Calculated properties

[PBEsol on r²SCAN geometries] PtAl2 in Fm-3m, Sb migration by the vacancy mechanism, on Al's site, paired with a vacancy of Al (remark: not checked against measurements): solute-vacancy binding energy (positive if they attract) = 0.36 eV
[DD-PBE0 on HSE06 geometries] monoclinic ZrO2 in P2_1/c, no. 14, oxygen monovacancy complexed with chlorine on the oxygen site, charge +2, spin 1/2, on the O site with 3 Zr at a mean 2.09 Å and the O site with 3 Zr at a mean 2.09 Å, about C1 symmetry, nucleus: Zr with 6 O at 2.03 to 2.29 Å and 1 Cl at 2.55 Å, 6.07 Å from the atom with the most spin (remark: hardly checked against measurements for such a metal; much of the isotropic part may be the PAW potential's error; the isotropic part is numerically unsure by about 3 MHz; the orbital term is left out, and may be large; the isotropic part lacks core polarization): isotropic ⁹¹Zr hyperfine coupling a = -11.7 MHz
[RPBE at r²SCAN's lattice] cubic InP in F-43m, no. 216, nitrogen on the phosphorus site complexed with magnesium on the indium site, charge -1, C3v symmetry, local vibrational mode: the 3rd highest of 4, in a phonon gap (remark: its lab check passed, but had no case like this): harmonic wavenumber (64-site cell, one k-point) = 221 cm-1
[r²SCAN-D4/SMD//B3LYP-D4] aqueous cleavage of the Zn-O bond of Zn(OH)(H2O)2-OSn(OH)3 (a cluster model of an oxide of In, Ga, Zn or Sn, such as IGZO or ITO) by water, pure-water hydrolysis, 3 explicit water molecules added (remark: this method missed its lab check; the metal has fewer neighbors than in many solids, so may react far more easily than its film; the metal may hold too few waters; ωB97M-V's barriers on metals are below measured ones; forms with a further bridge, which can be much lower, were left out): Gibbs energy barrier at 25 °C (largest rise from the reactants or any minimum reached first) = 33.8 kJ/mol, log10 of the Eyring rate per bond in s⁻¹ (25 °C, in pure water) = 6.9
[TASK] oxygen vacancy with incorporated sulfur near the interface between amorphous HfO2 and the amorphous InGaZnO4 beneath it, within non-crystalline InGaZnO4, 0.8 Å from interface no. 1 (remark: one site in one model; a metastable level in HSE06; the passivant doesn't stay bonded at the defect; includes a wider rearrangement of the stack; an unsure charge correction; the same calculation in HSE06 missed its lab check): transition level above valence band of amorphous InGaZnO4 (+6/+5) = 1.27 eV
[PBEsol with a finer k-mesh on r²SCAN+rVV10 geometries] a shorted capacitor of polar (Pca21) ZrO2 (001) between Ta-ended TaC(111) electrodes, 8 cation planes thick, rock-salt TaC strained to fit the film, abrupt single-domain model, polarization counted from cubic fluorite (remark: the same calculation in r2SCAN+rVV10 missed its lab check; includes any change in the interface's bonding): change in the electron barrier on polarization switching (pointing away from the electrode minus toward it) = -0.72 eV
[HISS] anatase (TiO2), cobalt on the titanium site, N↑ − N↓ equivalent to 4 μB at q = -1 and 3 μB at q = -2 (remark: such values missed their lab check): relaxation energy (charge -1, from the geometry of charge -2) = 1.02 eV, Huang Rhys factor (charge -1, from the geometry of charge -2) = 15, effective phonon energy (charge -1, along the -1/-2 configuration coordinate) = 59 meV, relaxation energy (charge -2, from the geometry of charge -1) = 0.98 eV, Huang Rhys factor (charge -2, from the geometry of charge -1) = 16, effective phonon energy (charge -2, along the -1/-2 configuration coordinate) = 53 meV
[r²SCAN on r²SCAN+rVV10 geometries] HfS2 in space group P-3m1 doped to 1.7×10²¹ cm⁻³ with N on the S sublattice (5.56% of sites), layered bulk crystal, periodically repeated neutral dopants, lattice parameters fixed at the undoped r2SCAN+rVV10 values (remark: not checked against measurements): change from spin-orbit coupling in the Fermi level's depth in the band (undoped host with as many holes in rigid bands) = -0.001 eV
[r²SCAN+rVV10] β-ZrF4 (-111) surface, ligand transfer F* + SiBr4 → Br* + SiFBr3, which hands Br to a top Zr atom (originally bonded to 6 F), 1.80 nm² surface cell: Br-Zr distance at the transition state (a bond that the reaction forms) = 2.69 Å, Si-F distance at the transition state (a bond that the reaction forms) = 1.75 Å, Si-Br distance at the transition state (a bond that the reaction breaks) = 2.57 Å, F-Zr distance at the transition state (a bond that the reaction breaks) = 2.19 Å, lower bound on the transition state's imaginary frequency = 34 cm-1
[r2SCAN] Mo3Si in Pm-3n, no. 223, free-standing (111) slab, 0.74 nm thick,, 11 atomic layers, Si-terminated on both sides, T = 300 K, transport along [10-1], projected onto atomic spheres: share of the ballistic conductance (layer 7 from the top, Si) = 0.3 %, share of the ballistic conductance (layer 8 from the top, Mo) = 12.0 %, share of the ballistic conductance (layer 9 from the top, Si) = 0.6 %, share of the ballistic conductance (layer 10 from the top, Mo) = 27.0 %, share of the ballistic conductance (layer 11 from the top, Si) = 1.3 %
[PBEsol (partly with r²SCAN force constants) + T-matrix and Boltzmann transport] ZnInGaO4 in R3m, Ag on Ga's site, ordered model, neutral, 1e20 defects/cm³ (remark: the same calculation in r2SCAN missed its lab check; the real, disordered material conducts heat much less well): mean phonon-defect scattering rate from the force-constant change alone (0.5 THz) = 0.022 ns⁻¹, mean phonon-defect scattering rate from the force-constant change alone (1 THz) = 0.33 ns⁻¹, mean phonon-defect scattering rate from the force-constant change alone (1.5 THz) = 1.9 ns⁻¹, mean phonon-defect scattering rate from the force-constant change alone (2 THz) = 14 ns⁻¹, mean phonon-defect scattering rate from the force-constant change alone (3 THz) = 62 ns⁻¹, mean phonon-defect scattering rate from the force-constant change alone (4 THz) = 45 ns⁻¹
[r²SCAN+rVV10] β-Si3N4(0001) functionalized with NH2 at 6.0/nm² and NH at 6.0/nm², band of the symmetric N-H stretch of NH2 bonded to Hf (the lower in wavenumber of 2 such; one mode per cell) at the reacting site after the step N-H* + N-Hf(NH2)3* → (N)2Hf(NH2)2* + NH3 (earlier: HfCl4 binds at N-H and loses Cl as HCl, then NH3 replaces the grafted group's Cl with NH2, releasing HCl (three times)), cell area 1.5 nm² (remark: the product may have lower forms): mean length of the stretching bonds = 1.016 Å, Cartesian force constant between the bond's two atoms (along the bond) = 40.5 eV/Å²
[HISS] monoclinic HfO2 in P2_1/c, no. 14, hydrogen in an interstitial position complexed with sulfur on the oxygen site, O site, CN = 3 (Hf), d_avg = 2.08 Å, M = 0 μB (q = +1), 1 μB (q = 0) (remark: one charge is never the lowest (negative U); such values missed their lab check): relaxation energy (charge +1, from the geometry of charge 0) = 1.07 eV, Huang Rhys factor (charge +1, from the geometry of charge 0) = 28, effective phonon energy (charge +1, along the +1/0 configuration coordinate) = 32 meV, effective phonon energy (charge 0, along the +1/0 configuration coordinate) = 29 meV
[r²SCAN+rVV10//rev-vdW-DF2] Al(CH3)2 adsorbed on Al/Co-terminated CoAl(110) precovered with 14.3 Al per nm², 0.91 nm² cell (remark: the same calculation in rev-vdW-DF2 missed its lab check on clean surfaces; an adsorbed state may be short-lived; the slab's lower magnetic state isn't used): formation energy (against Al(s), CH4(g) and H2(g)) = 0.74 eV, change in adsorption energy from the clean surface (positive if weaker) = 0.78 eV
[LAK on r²SCAN geometries] amorphous indium gallium zinc oxide with an atomic ratio of In:Ga:Zn = 1:4:1, Ga atom (bonded to 5 O; 2.72 Å from the defect) at interstitial H (charge +1; as a hydroxyl; nearest metals Ga at 2.4 Å, Ga at 2.4 Å, Ga at 2.7 Å, In at 3.1 Å and Ga at 3.1 Å) (remark: such values missed their lab check; a learned potential made the glass): quadrupole coupling C_Q of ⁷¹Ga = -9.5 MHz
[LAK ΔSCF on r²SCAN geometries] amorphous In-Ga-Zn oxide (In:Ga:Zn = 5:1:6), O atom (of those within 4 Å) whose 1s level changes most at interstitial H (charge -1) (remark: not checked against measurements; a learned potential made the glass; some sites include a lasting rearrangement of the glass; most sites probably have a lower form): scatter (1σ) of the core-level O 1s binding-energy shift (over 28 sites) = 0.49 eV
[r²SCAN with semicore states] amorphous In-Ga oxide (In:Ga = 2:1), In atom (bonded to 5 O at 2.07 to 2.32 Å), defect-free, quenched sample 5 (remark: such values missed their lab check, which had only other elements; a learned potential made the glass): quadrupole coupling C_Q of ¹¹⁵In = 158 MHz
[optB88-vdW on rev-vdW-DF2 geometries] bare Re(0001) surface, ordered monolayer of the phosphonic acid C10H6F17O3P (R-PO(OH)2 → RPO3H* + ½ H2, R = 1H,1H,2H,2H-perfluorodecyl), coverage 3.81 molecules nm⁻², 1 per surface cell (remark: this kind of calculation missed its lab check; such changes were mostly too negative; noisy by about 0.05 eV): change in work function on coating = -0.43 eV
[PBEsol on r²SCAN geometries] interstitially incorporated Y in amorphous Ni60Nb40, inserted into the largest voids, then relaxed, average over sites (remark: not checked against measurements; a learned potential made the glass): solution energy (against bulk Y) = 1.14 eV, solution energy at the easiest hop's saddle (against bulk Y) = 3.04 eV
[r2SCAN] amorphous indium gallium zinc oxide with an atomic ratio of In:Ga:Zn = 1:1:2, O atom (bonded to 1 In and 3 Zn; to 2 In and 2 Zn without the defect; 2.94 Å from the defect) at interstitial H (charge +1; as a hydroxyl; nearest metals Zn at 2.4 Å, Zn at 2.4 Å, Zn at 2.5 Å, In at 2.7 Å and Zn at 2.8 Å) (remark: not checked against measurements; a learned potential made the glass; includes a lasting rearrangement of the glass; without the cell's charged background, about 0.2 eV higher per unit of positive charge; with the core hole its sign may differ): initial-state O 1s binding-energy shift (relative to its element's mean in the defect-free film) = -0.34 eV, initial-state O 1s binding-energy shift (relative to the same atom without the defect) = -0.15 eV
[DD-PBE0 on HSE06 geometries] HfZrO4 in Pc, La on Zr's site next to W on Hf's site, polar orthorhombic phase, Hf and Zr in alternate (001) planes, charge -2, spin 3/2, about C1 symmetry, nucleus: Zr with 7 O at 2.05 to 2.25 Å, 3.38 Å from the atom with the most spin (remark: hardly checked against measurements for such a metal; the isotropic part is numerically unsure by about 3 MHz; the isotropic part lacks core polarization): isotropic ⁹¹Zr hyperfine coupling a = -5.40 MHz
[ωB97M-V/C-PCM//B3LYP-D4] the aqueous cleavage of the Si-O bond of Si(OH)2F-OSi(OH)3 (a cluster model of SiO2) by H3PO4, 6 further explicit waters, etchant at 1 mol/L, associative path (remark: this method missed its lab check): Gibbs energy of the reactant complex relative to the separated reactants (25 °C) = 6.5 kJ/mol, Gibbs energy of the first transition state relative to the separated reactants (Si-O forms, 25 °C) = 31.6 kJ/mol, Gibbs energy of the first intermediate relative to the separated reactants (adduct, 25 °C) = 23.7 kJ/mol, Gibbs energy of the second transition state relative to the separated reactants (H transfer, 25 °C) = 69.0 kJ/mol, Gibbs energy of the second intermediate relative to the separated reactants (adduct, 25 °C) = 65.2 kJ/mol, Gibbs energy of the third transition state relative to the separated reactants (Si-O breaks, 25 °C) = 66.0 kJ/mol
[PBE0-D3(BJ)//ωB97X-D3(BJ)] product complex for the gas-phase protonolysis reaction RuH(O)F3 + H2 → RuH2(O)F2 + HF, total electron spin 0 (remark: not checked against measurements; a species has a lower, rearranged form): enthalpy at 298 K relative to the separated reactants = -78.6 kJ/mol
[transition-state theory on PBEsol with r²SCAN+rVV10's prefactor] H adatom on Ag(110) (remark: the same calculation in r2SCAN+rVV10 missed its lab check on barriers; only a scale, as the barrier is under 3 kT): rate per path of hopping in the easiest direction (250 °C) = 8.5e+11 s⁻¹, rate per path of hopping in the easiest direction (400 °C) = 1.6e+12 s⁻¹
[PBEsol on HSE06 geometries] MgO in Fm-3m, Re on Mg's site, charge +2, spin 3/2, about Oh symmetry, nucleus: Mg with 6 O at 2.05 to 2.15 Å, 3.04 Å from the atom with the most spin, mean of 12 alike: quadrupole coupling eQVzz/h of ²⁵Mg = -2.12 MHz, net spin on the atom (in its Voronoi cell) = 0.005 electrons
[HISS] V_O defect in the interface region of Si4O5N2 on Si(001), 0.8 Å into the amorphous Si4O5N2 from interface 1, total charge 0, reaction: among the atoms of Si-Si + HF, a step that breaks F-H and forms Si-F and Si-H (remark: one path at one site in one model; a more direct path may be much lower; an end point may not be fully relaxed; may include a change elsewhere in the stack; more than one step, with one saddle converged; not checked against measurements): energy of the transition state relative to the neutral site alone and HF in the gas = 0.52 eV
[r2SCAN] Ru in Fm-3m, no. 225, fully relaxed (111)[1-10] shear deformation: lowest phonon frequency (over a small supercell's wavevectors without the translations, negative if imaginary, at 7% shear strain) = 2.22 THz
[HSE06] ceria (CeO2) in Fm-3m, no. 225, iron in an interstitial position, Δμi = 0 for all elements, relative to the elemental phases (remark: a lower state may be missing; an unsure finite-size correction; a hybrid suits this metal reservoir poorly; not checked against measurements): formation energy with Fermi level at valence band top (charge +6) = -7.33 eV
[HSE06 ΔSCF on r²SCAN+rVV10 geometries] bare α-Al2O3 (0001) substrate, W atom (in Cl2OW; bonded to O and 2 Cl, and to 2 O of the surface) of reacted WOCl4 (split into Cl2OW (on Al and O) and 2 × Cl (on Al)), surface concentration Γ = 0.73 nm⁻² (remark: not checked against measurements; other products may be lower; less sure, as electrons probably drifted into a level that the hole pulls down; less sure for a transition metal in a compound): core-level W 4f7/2 binding-energy shift (relative to W bonded to O and 4 Cl in gaseous WOCl4) = -2.06 eV
[PBEsol on r²SCAN geometries] RhAl in Pm-3m, no. 221, manganese diffusion by exchange with a vacancy, occupying the Al lattice site, associated with a missing Al atom (remark: not checked against measurements; activation energies built on it missed their lab check): migration barrier (in all three dimensions) = 2.70 eV, top of the highest hop in which the guest moves (above the lowest guest-vacancy pair) = 2.70 eV
[r2SCAN] Ga2O3 in C2/m, no. 12, isostructural with β-Ga2O3, b < c < a setting, β = 104°, uniaxial deformation normal to (010) without Poisson relaxation (remark: past the first instability in r2SCAN): stiffness of the softest long-wavelength acoustic wave (at 9% tensile strain) = -113.5 GPa, stiffness of the softest long-wavelength acoustic wave (at 12% tensile strain) = -1353.7 GPa, stiffness of the softest long-wavelength acoustic wave (at 18% tensile strain) = -138.0 GPa
[ωB97M-V/C-PCM//B3LYP-D4] cleavage of the Ge–Si bond by HF in water for the GeH2(SiH3)-SiH3 cluster model of SiGe, 6 more waters included explicitly, 1 mol dm⁻³ etchant, proceeds directly with no adduct (remark: this method missed its lab check; the change with temperature is unreliable; ωB97M-V's barriers for Ge and SiGe are far above those from measured etch rates): log10 of the Eyring rate per bond in s⁻¹ (80 °C, 1 mol/L of etchant) = -14.9